DFT results

DFT (PBEsol) predicts that F$_{6}$FeRb (R$\bar{3}$m) (remark: doubtful) has a mean electron mass of 5.37 m_e. DFT (PBEsol) predicts that GeMg$_{2}$S$_{4}$ (P$\bar{3}$m1) (on the lattice of Mg2SiS4) has a mean electron mass of 0.27 m_e. DFT-LDA gives C$_{2}$H$_{4}$N$_{2}$S$_{2}$ (P2$_{1}$/c) (at 1 GPa) a mean electron mass of 1.36 m_e. DFT (PBEsol) predicts that Ti2Pd2GaSb (Ama2) (remark: doubtful) has a mean electron mass of 1.05 m_e. DFT (PBEsol) predicts that C$_{4}$H$_{6}$O$_{2}$Se$_{2}$ (P$\bar{1}$) (remark: doubtful) has a mean electron mass of 4.84 m_e. DFT (PBEsol) predicts that K2TlPO4 (Imm2) (remark: doubtful) has a mean electron mass of 1.09 m_e. HSE06 hybrid DFT gives Al$_{6}$AsP$_{4}$Sb (C222) (remark: doubtful) a mean electron mass of 0.31 m_e. HSE12s predicts that Ba$_{2}$MoO$_{6}$Sr (Fm$\bar{3}$m) has a mean electron mass of 0.78 m_e.